Crystal & Space group & Case & Functional & Remark & Result \\
\hline
monoclinic Pd$_4$Cu$_3$In$_2$ & C2/m, No. 12 & (010)-oriented surface, 8.1 Å thick film & optB88-vdW & - & near-Fermi-level density of states (DOS, window half-width ≈ 0.2 eV) 0.397 states/eV per atom \\
tetragonal HfZr$_3$CN$_3$ & P4mm, No. 99 & (110)-oriented surface, 11.4 Å thick film & DFT-PBEsol & doubtful & near-Fermi-level density of states (DOS, window half-width ≈ 0.2 eV) 0.348 states/eV per atom \\
Ni$_5$GeAs$_2$ & - & (001) film, ~11 Å thick, indexed on the ordered crystal's axes, outermost As replaced by Bi & DFT (LDA) & - & near-Fermi-level density of states (DOS, window half-width ≈ 0.2 eV) 0.595 states/eV per atom \\
CaIrO4 & P21/c & (010) surface, 7.7 Å film & DFT-PBEsol & - & near-Fermi-level density of states (DOS, window half-width ≈ 0.2 eV) 0.518 states/eV per atom; spin polarization near the Fermi level 7.31 %; max. atomic spin moment m$_s$ 0.436 Bohr magnetons \\
trigonal SrAu$_2$AgZn$_2$ & P-3m1, No. 164 & - & r2SCAN+D4 & - & near-Fermi-level density of states (DOS, window half-width ≈ 0.2 eV) 0.366 states/eV per atom \\
tetragonal Ti$_5$ZnGa$_2$ & I4/mmm, No. 139 & (100)-oriented surface, 9.9 Å thick film & DFT (LDA) & - & near-Fermi-level density of states (DOS, window half-width ≈ 0.2 eV) 1.209 states/eV per atom \\
Pd2Al & - & (001) film, about 15 Å thick & DFT-r2SCAN & doubtful & near-Fermi-level density of states (DOS, window half-width ≈ 0.2 eV) 0.339 states/eV per atom \\
Ta2MoCo9 & P-3m1 & (0001) surface, 6.2 Å film & DFT-PBEsol & - & near-Fermi-level density of states (DOS, window half-width ≈ 0.2 eV) 1.220 states/eV per atom; spin polarization near the Fermi level -50.13 %; max. atomic spin moment m$_s$ 0.840 Bohr magnetons \\
Ta$_2$WCo$_9$ & - & (0001) film, ~12 Å slab cut parallel to the {111} planes of the cubic parent structure & DFT-PBEsol & doubtful: the average over energy may be far from the value at the Fermi level itself, and can even change the other way & near-Fermi-level density of states (DOS, window half-width ≈ 0.2 eV) 1.257 states/eV per atom \\
trigonal NbW$_4$Mo & P3m1, No. 156 & (11-20)-oriented surface, 9.0 Å thick film & DFT-r2SCAN & doubtful & near-Fermi-level density of states (DOS, window half-width ≈ 0.2 eV) 0.609 states/eV per atom \\
tetragonal Zr$_4$NbN$_4$ & I4/m, No. 87 & (100)-oriented surface, 10.6 Å thick film & DFT-HSE06 & - & near-Fermi-level density of states (DOS, window half-width ≈ 0.2 eV) 0.262 states/eV per atom \\
trigonal MnRh$_3$Ga$_2$ & P-3m1, No. 164 & (11-20)-oriented surface, 6.3 Å thick film & DFT-r2SCAN & - & near-Fermi-level density of states (DOS, window half-width ≈ 0.2 eV) 0.519 states/eV per atom; spin polarization near the Fermi level 25.77 %; max. atomic spin moment m$_s$ 4.128 Bohr magnetons \\
tetragonal BaAu$_2$Ga$_2$ & I4/mmm, No. 139 & (100)-oriented surface, 6.8 Å thick film & DFT-r2SCAN & - & near-Fermi-level density of states (DOS, window half-width ≈ 0.2 eV) 0.539 states/eV per atom \\
Ir4Rh4Ni & I4/mmm & (110) surface, 11.3 Å film & DFT-PBEsol & - & near-Fermi-level density of states (DOS, window half-width ≈ 0.2 eV) 1.292 states/eV per atom \\
hexagonal YPt$_2$Sn & P6$_3$/mmc, No. 194 & (10-10)-oriented surface, 11.7 Å thick film & DFT-HSE06 & - & near-Fermi-level density of states (DOS, window half-width ≈ 0.2 eV) 0.340 states/eV per atom \\
Zr2CoNiSb2 & I-42d & (110) surface, 6.4 Å film & r2SCAN+rVV10 & - & near-Fermi-level density of states (DOS, window half-width ≈ 0.2 eV) 0.486 states/eV per atom \\
Ge4C & R-3m & (11-20) surface, 7.4 Å film & vdW-DF2 & - & near-Fermi-level density of states (DOS, window half-width ≈ 0.2 eV) 0.366 states/eV per atom \\
tetragonal V$_3$CoNi$_2$ & P4/mmm, No. 123 & (110)-oriented surface, 3.5 Å thick film & r2SCAN+rVV10 & - & near-Fermi-level density of states (DOS, window half-width ≈ 0.2 eV) 1.334 states/eV per atom \\
tetragonal Ca$_3$Pd$_2$Au & P4/mmm, No. 123 & (110)-oriented surface, 4.9 Å thick film & DFT-PBEsol & - & near-Fermi-level density of states (DOS, window half-width ≈ 0.2 eV) 0.411 states/eV per atom \\
cubic Cu$_3$Sn & Pm-3m, No. 221 & (111)-oriented surface, 6.6 Å thick film & DFT-PBEsol & doubtful & near-Fermi-level density of states (DOS, window half-width ≈ 0.2 eV) 0.318 states/eV per atom \\
Ti3RuZn2 & - & (101) film, about 9 Å thick ({310} on the underlying cubic axes), with Hf for the outermost Ti & HSE12s & - & near-Fermi-level density of states (DOS, window half-width ≈ 0.2 eV) 0.381 states/eV per atom; spin polarization near the Fermi level -51.09 %; max. atomic spin moment m$_s$ 1.290 Bohr magnetons \\
monoclinic Nb$_2$Ti$_3$C$_5$ & C2/m, No. 12 & - & DFT-PBEsol & - & near-Fermi-level density of states (DOS, window half-width ≈ 0.2 eV) 0.286 states/eV per atom \\
Sr2FeO3 & Immm & (010) surface, 7.6 Å film & DFT-HSE06 & doubtful: the run may have ended in a false, metastable or unconverged electronic or spin state & near-Fermi-level density of states (DOS, window half-width ≈ 0.2 eV) 0.192 states/eV per atom; spin polarization near the Fermi level 68.57 %; max. atomic spin moment m$_s$ 3.333 Bohr magnetons \\
orthorhombic HfAu$_4$Ga & Cmmm, No. 65 & (100)-oriented surface, 7.3 Å thick film & HSE12s & - & near-Fermi-level density of states (DOS, window half-width ≈ 0.2 eV) 0.418 states/eV per atom \\